Task: estimate the PBEsol result for CoFe (Pm-3m, #221) (in tension along [111], other stresses relaxed).
Answer: total magnetic moment of the 2-atom cell at a tensile strain of 12.5% 4.56 μB, total magnetic moment of the 2-atom cell at a tensile strain of 15% 4.58 μB and total magnetic moment of the 2-atom cell at a tensile strain of 17.5% 4.59 μB